Calculated properties

| compound | space group | system | observed | theory | remark | result |
|---|---|---|---|---|---|---|
| Cd5S3Se2 | R-3m | - | - | DFT (PBE) | - | unit-cell edge length a 3.957 angstrom; cell length c 48.59 angstrom; density 6.170 g/cm^3; average nearest-neighbor distance 2.786 angstrom; smallest interatomic separation 2.770 angstrom |
| Cs$_{2}$GeCS | P$\bar{6}$m2 | - | - | DFT (PBEsol) | without LO-TO splitting | highest phonon wavenumber at q = 0 (without LO–TO splitting) 434 cm-1 |
| RuZrN$_{2}$ | R$\bar{3}$m | (11$\bar{2}$0) surface, 4.9 Å film | - | DFT (PBEsol) | - | WF 4.08 eV |
| anatase-type zirconium(IV) oxide | - | (001) surface, 13.3 Å film | ZrO2 (phase not stated): electron affinity = 2.4 eV | HSE06@PBE | - | electron affinity (EA) 2.04 eV |
| In$_{2}$O$_{3}$ (diindium trioxide) | R3m | Ge$_{\mathrm{In}}$ defect (5-fold site), 1 in 14 | - | PET-OMat-S+D3(BJ) (machine-learned potential) | - | substitution energy E$_{sub}$ -0.63 eV |
| MnCo3 | Pm-3m | - | - | optB86b-vdW | doubtful: it includes the strain energy of another functional's geometry | enthalpy of formation 0.08 eV per atom |
| GaAs (gallium monoarsenide) | P$\bar{3}$m1 | Zn$_{\mathrm{Ga}}$ defect, 1 in 18 | - | DFT-LDA | doubtful: it includes the strain energy of another functional's geometry | substitution energy E$_{sub}$ 0.30 eV |
| η-Sn$_{4}$Au | Ccce | (110) surface, 8.5 Å film | - | r2SCAN meta-GGA | doubtful: it includes the strain energy of another functional's geometry | γ$_{surf}$ 0.38 J/m2 |
| Mg2Cd2HgTeSe4 | C2 | (100) surface, 9.7 Å film | - | DFT (PBEsol) | - | γ$_{surf}$ 0.57 J/m2 |
| ordered Hg$_{2}$Sn$_{0.5}$Ge$_{0.5}$Se$_{4}$ | C2 | neutral Ge$_{\mathrm{Se}}$ defect (site 1 of 4), 28-atom cell | - | r2SCAN meta-GGA | - | calculated largest spacing between adjacent energy levels near the Fermi level 0.493 eV; calculated gap between the highest occupied and lowest unoccupied levels 0.493 eV |
| ordered AlSe$_{0.5}$S$_{0.5}$ | - | neutral Vac$_{\mathrm{S}}$ defect in a sheet, 36-atom cell | - | DFT (PBEsol) | - | electron affinity (EA) 4.40 eV |
| ordered W$_{0.5}$Mo$_{0.5}$S$_{1.25}$Se$_{0.75}$ | - | I$_{\mathrm{Se}}$ defect (site 2 of 3) in a sheet, 16.7% I | - | DFT (PBEsol) | doubtful: the cell may not be fully relaxed | cell spin magnetic moment 0.333 μ_B; largest single-site spin moment (m$_{max}$) 0.153 μ_B |
| Ni$_{2}$Co | C2/m | - | - | PET-OMat-S (machine-learned potential) | - | lowest Γ-point phonon frequency excluding acoustic modes (imaginary reported as negative) 116.1 cm-1 |
| Ni3Fe | I4/mmm | (100) surface, 7.0 Å film | - | DFT (PBEsol) | - | WF 4.84 eV |
| Sn$_{4}$KP$_{3}$O$_{12}$ | R3c | - | - | DFT (PBEsol) | - | m$_{h}$* (harmonic average over directions) 2.721 m0 |
| ordered W$_{0.5}$Mo$_{0.5}$S$_{0.5}$Se$_{1.5}$ | Pmn2$_{1}$ | two-dimensional (2D) nanosheet, 4 layers | - | r2SCAN+D3(BJ) | doubtful | electron affinity (EA) 3.80 eV |